{"formula": "AuGeAs", "sg": "C2, #5", "xc": "r2SCAN with HSE06 band edges", "p-type limit of EF − EV [eV]": -0.04, "n-type doping limit (E_CBM − EF) [eV]": -0.37}